With SevenNet-0 (machine-learned potential), we obtain for MoB2 (molybdenum diboride) (P63/mmc) a stiffness matrix element C44 of 96.51 GPa, a νH of 0.330, a speed of sound (longitudinal, polycrystalline) of 8.152 km s⁻¹, a polycrystalline transverse sound velocity of 4.107 km s⁻¹ and a θD from the mean sound velocity of 653.2 K. Experimentally, MoB2 (phase not stated) has a Debye temperature of 534 K (calorimetric, low-temperature heat capacity).
Calculations on NaNbO3 (R3c) with SevenNet-0+D3(BJ) (machine-learned potential) yield a stiffness matrix element C44 of 34.03 GPa, a νH of 0.326, a speed of sound (longitudinal, polycrystalline) of 6.176 km s⁻¹, a polycrystalline transverse sound velocity of 3.141 km s⁻¹ and a θD from the mean sound velocity of 454.8 K.
With PET-OMat-S (machine-learned potential), we obtain for CoAg2Al5 (P-3m1) a stiffness matrix element C44 of 22.47 GPa, a νH of 0.362, a speed of sound (longitudinal, polycrystalline) of 4.837 km s⁻¹, a polycrystalline transverse sound velocity of 2.251 km s⁻¹ and a θD from the mean sound velocity of 301.9 K.
Calculations on CuZn5O6 (P3m1) with SevenNet-0 (machine-learned potential) yield a stiffness matrix element C44 of 29.62 GPa.
With MACE-MPA-0+D3(BJ) (machine-learned potential), we obtain for Sc2Se2Te (R3m) a stiffness matrix element C44 of 18.29 GPa.
Calculations on CdHgSTe (R3m) with Stillinger-Weber (force field) yield a stiffness matrix element C44 of 19.69 GPa, a νH of 0.322, a speed of sound (longitudinal, polycrystalline) of 3.417 km s⁻¹, a polycrystalline transverse sound velocity of 1.752 km s⁻¹ and a θD from the mean sound velocity of 190.0 K.
Calculations on Sb2S3 (antimony trisulfide) (R-3m) with DFT-LDA yield a stiffness matrix element C44 of 36.28 GPa and a νH of 0.231.
Calculations on Mg (magnesium) (Fm-3m) with GGA-PBEsol yield a stiffness matrix element C44 of 25.57 GPa, a νH of 0.313, a speed of sound (longitudinal, polycrystalline) of 5.718 km s⁻¹, a polycrystalline transverse sound velocity of 2.983 km s⁻¹ and a θD from the mean sound velocity of 351.2 K. Experiment gives Mg (P63/mmc) a Poisson's ratio of 0.29 (>99% pure), a longitudinal speed of sound of 5.8 km/s (isotropic material) and a transverse speed of sound of 3050 m/s (mean value). Experiment gives Mg (phase not stated) a Debye temperature of 400 K (low temperature limit).